Simulation summary

Compound & Case & Method & Remark & Result \\
\hline
hydroxylated m-HfO$_{2}$($\bar{1}$11) slab with 2.3 singly coordinated and 2.3 bridge-bonded OH groups per nm² of surface & surface O atom (bonded to 3 Hf, and to S of the adsorbate; 1.0 Å below the adsorbate-free surface's top heavy atom) beside intact adsorbed SO2, surface concentration Γ = 0.76 nm⁻² & r²SCAN ΔSCF on r²SCAN+rVV10 geometries & its lab check passed, but had no case like this & core-level O 1s binding energy (from the vacuum level of the adsorbate-free surface, calibrated to one measured line) 537.04 eV; core-level O 1s binding-energy shift (relative to the substrate's own line) 1.84 eV; initial-state part of the O 1s shift (relative to the substrate's own line) 1.44 eV; final-state (screening) part of the O 1s shift (relative to the substrate's own line) 0.40 eV \\
amorphous Al2O3 with 7.2 OH per nm² & surface O atom (bonded to H and 2 Al, and to Hf of the adsorbate; donating an H bond to O; 1.4 Å below the adsorbate-free surface's top heavy atom) beside intact adsorbed Hf(OEt)4, coverage 0.45 per nm² & HSE06 ΔSCF on r²SCAN+rVV10 geometries & its lab check passed, but had no case like this; one small patch, and a learned potential made the glass; the surface is metastable, as it has a lower form; a bond of the surface opens & core-level O 1s binding energy (from the vacuum level of the adsorbate-free surface, calibrated to one measured line) 537.03 eV; core-level O 1s binding-energy shift (relative to the substrate's own line) 1.04 eV \\
α-cristobalite SiO$_{2}$(101) surface with 4.9 single silanol groups per nm² & surface O atom (bonded to H and Si, and to Ga of the adsorbate; donating an H bond to O; 0.1 Å below the adsorbate-free surface's top heavy atom) beside the adsorbed product of the step O-GaCl2* + H → O-GaCl* + HCl (earlier: GaCl3 monomer binds at O-H and loses Cl as HCl), surface concentration Γ = 0.61 nm⁻² & HSE06 ΔSCF on r²SCAN+rVV10 geometries & its lab check passed, but had no case like this; the product may have lower forms & core-level O 1s binding energy (from the vacuum level of the adsorbate-free surface, calibrated to one measured line) 539.43 eV; core-level O 1s binding-energy shift (relative to the substrate's own line) 1.48 eV \\
fluorinated ZnO(10$\bar{1}$0) surface of wurtzite, 11.9 F per nm² & surface O atom (bonded to H and 3 Zn; donating an H bond to Br; 1.8 Å below the adsorbate-free surface's top heavy atom) beside reacted HBr (split into Br (on Zn) and H (on O)), surface concentration Γ = 0.75 nm⁻² & PBEsol ΔSCF on r²SCAN+rVV10 geometries & its lab check passed, but had no case like this; the surface is metastable, as it has a lower form; other products may be lower & core-level O 1s binding energy (from the vacuum level of the adsorbate-free surface, calibrated to one measured line) 538.70 eV; core-level O 1s binding-energy shift (relative to the substrate's own line) 1.51 eV \\